compound  space group  case  method  average outward displacement of the defect's nearest neighbors [Å]  largest displacement of a host atom [Å]
AgCu2Sn  Cmcm  neutral Sn vacancy, 32-atom cell  DFT-PBEsol  -0.093  0.301
GaAl5N3As3  P3m1  neutral Al on the As site (next to 1 Al and 3 Ga), supercell size: 48 atoms  DFT-r2SCAN  0.043  0.200
lanthanum polyphosphate (LaP3O9)  C222_1  neutral O vacancy defect (site 1 of 5), supercell size: 26 atoms  DFT-r2SCAN  -0.327  0.573
lanthanum aluminium oxide (LaAlO3)  I4/mcm  neutral O vacancy defect (site 2 of 2), supercell size: 40 atoms  DFT-PBE  0.001  0.029